Computed values

Task: estimate the DFT (r2SCAN) result for form II of the (10-13) grain boundary in Ru.
Answer: excess volume 0.0522 Å and specific resistance 0.517 fΩ m²

Q: What does DFT (r2SCAN) give for Σ9(114) W GB + Cl_W (loose site)?
A: The segregation energy per defect is -2.55 eV and the excess volume is 1.30 Å.

Q: What does r2SCAN (on a learned potential's structure, mesh ang: 32) give for a Σ3(111) boundary in copper with one atom removed from the tightest site per 3-fold cell?
A: The segregation energy per defect is -0.00712 eV and the boundary energy is 1.137 J/m².

Q: What does r2SCAN (on a learned potential's structure, grain ang: 18, mesh ang: 32, relaxed ang: 12) give for a Σ13(510) grain boundary in Mo with its roomy atom taken out and its tight atom taken out?
A: The segregation energy per defect is -3.10 eV and the boundary energy is 1.956 J/m².